Crystal & Space group & System & Theory & Remark & Distance between tellurium and its closest atom in the bulk, charge +1 [angstrom] & Löwdin charge of Te in the bulk, charge state +1 [e] \\
\hline
GaP & No. 216 & Te_P substitutional defect in the P core of a pure-edge Lomer dislocation, Burgers vector 1/2⟨110⟩, line along ⟨110⟩, glide plane (001), core structure: 5/7 ring, one defect per 15.4 Å of line & r2SCAN & the crystal between the cell's cores is strongly sheared & 2.64 & 0.32 \\